Calculated properties

When monoclinic Mo2VLa2TlO12 in C2/c is calculated with r2SCAN, the net magnetic moment is 0.00 μB/atom.

We ran r²SCAN+rVV10 on tetragonal Sn2Y2O5S2 in I4/mmm and found that its net magnetic moment is 0.00 μB/atom.